First-principles data

Within r²SCAN ΔSCF, the nearest metal to an H on metal at an O vacancy holding one H (charge -1; with two electrons trapped on metals) in a-InGaZnO4 (low density, 5.53 g/cc) (remark: not checked against measurements; a learned potential made the glass; without the cell's charged background, about 0.2 eV higher per unit of positive charge; most sites may ionize in a larger cell; some sites include a lasting rearrangement of the glass; most sites are probably less stable than at charge +1) is found to have a core-level Zn 2p binding-energy shift (relative to its element's mean in the defect-free film, mean over 8 sites where that is Zn) of 0.17 eV, a core-level Zn 2p binding-energy shift (relative to its element's mean in the defect-free film, lowest of 8 sites where that is Zn) of -0.28 eV and a core-level Zn 2p binding-energy shift (relative to its element's mean in the defect-free film, highest of 8 sites where that is Zn) of 0.45 eV.